Computed values

CdK2Se2O6 [R-3m, no. 166], +1% (0001) biaxial strain / DFT-PBE (remark: without LO-TO splitting) / top zone-centre optical mode: 768 cm^-1
lithium mercury chromium fluoride Li2HgCrF7 [Ima2, no. 46] / PBE+U / lattice constant a: 11.12 angstrom / length of lattice vector b: 6.656 angstrom / cell parameter along the c axis: 7.587 angstrom
sodium vanadium fluoride Na2VF6 [P42/mnm, no. 136] / PBE+U / lattice constant a: 5.044 angstrom / cell parameter along the c axis: 10.06 angstrom
cubic barium dichloride [Fm-3m, no. 225] / DFT-PBEsol / low-frequency dielectric constant: 7.6 [measured: BaCl2 (Pnma): static permittivity 11 (anhydrous)]